DFT results

formula	case	theory	remark	O-O bond length [Å]	highest harmonic wavenumber of the defect's atoms, with the host held [cm-1]	mean Bader charge of that O [e]
a-InGaZnO4 (cooled at 3 K/ps) with interstitial O	charge 0, as a peroxide ion, with O bonded to Zn at 1.97 Å, Ga at 2.11 Å, In at 2.29 Å, and O bonded to Zn at 2.08 Å, Zn at 2.14 Å	DFT-r2SCAN	a learned potential made the glass	1.496	842	-0.71